monoclinic ScGaO₃(0 0 1) slab (C2/c, no. 15), 7.9 Å thick layer / TM / ionization potential: 6.3 eV